Computed values

LaRh2Zn3 in P6/mmm, neutral La-on-Rh antisite defect, pure-element reservoirs, 36-atom supercell; BEEF-vdW (remark: doubtful: it includes the strain energy of another functional's geometry); formation enthalpy: 2.97 eV
GaAl3Sb4 in I-42m, neutral Sb vacancy, pure-element reservoirs, 32-atom supercell; DFT-PBEsol (remark: doubtful); formation enthalpy: 2.93 eV
In4Ga2PAs5 in Pm, neutral As-on-Ga antisite defect (site 1 of 2), pure-element reservoirs, 24-atom supercell; DFT-PBEsol; formation enthalpy: 1.74 eV
Te2As2Se, neutral As-on-Se antisite defect in a sheet, pure-element reservoirs, 60-atom supercell; DFT (r2SCAN); formation enthalpy: 1.16 eV
InAlPSb in P2_1/m, neutral P-on-Sb antisite defect, pure-element reservoirs, 32-atom supercell; DFT-PBEsol; formation enthalpy: -0.05 eV
Mg2CoAl3 in P6_3/mmc, neutral Al vacancy, pure-element reservoirs, 36-atom supercell; r²SCAN+rVV10; formation enthalpy: 1.31 eV
Mg2ZrRh in C2/m, neutral Zr vacancy, pure-element reservoirs, 32-atom supercell; DFT-PBEsol; formation enthalpy: 2.20 eV
Bi3SbSTe5 in Cm, neutral Bi-on-Te antisite defect (site 2 of 5), pure-element reservoirs, 30-atom supercell; DFT (LDA); formation enthalpy: 1.07 eV